fluorinated anatase TiO$_{2}$(001) slab with 4.7 terminal F nm⁻², in which 3.1 O nm⁻² have been exchanged, each for 2 F, 1.28 nm² cell | HSE06//r²SCAN+rVV10 (remark: a rebuilt layer, which a real surface needn't reach) | vacuum potential energy step change from the unmodified surface, relative to the deep-slab potential 0.27 eV
4H-SiC(000$\bar{1}$) (top C atoms each bonded to one H) after replacing 3.1 H/nm² with Br, 0.98 nm² cell | rev-vdW-DF2//r²SCAN+rVV10 (remark: on the hexagonally stacked one of this polytype's two terraces; r2SCAN+rVV10 missed its lab check on level shifts) | vacuum potential energy step change from the unmodified surface, relative to the deep-slab potential 1.09 eV
initially clean InP(110) after adsorption of 8.2 I atoms per nm², 1.47 nm² cell | rev-vdW-DF2//r²SCAN+rVV10 (remark: a rebuilt layer, which a real surface needn't reach; r2SCAN+rVV10 missed its lab check on level shifts) | vacuum potential energy step change from the unmodified surface, relative to the deep-slab potential 1.44 eV
initially bare diamond(100), with symmetric dimers (2×1), after adsorbing 7.9 Cl per nm², 1.01 nm² cell | rev-vdW-DF2//r²SCAN+rVV10 (remark: r2SCAN+rVV10 missed its lab check on level shifts; r2SCAN+rVV10's magnetism here may be an artefact) | vacuum potential energy step change from the unmodified surface, relative to the deep-slab potential -0.01 eV
Ge(111), with one Cl on each top Ge atom, after adsorbing 0.8 O per nm², 1.25 nm² cell | HSE06//r²SCAN+rVV10 (remark: a rebuilt layer, which a real surface needn't reach; r2SCAN+rVV10 missed its lab check on level shifts) | vacuum potential energy step change from the unmodified surface, relative to the deep-slab potential 0.08 eV
GaN(10$\bar{1}$0) slab with 3.0 HBr per nm² adsorbed on its originally bare surface, 0.99 nm² cell | HSE06//r²SCAN+rVV10 | vacuum potential energy step change from the unmodified surface, relative to the deep-slab potential 1.11 eV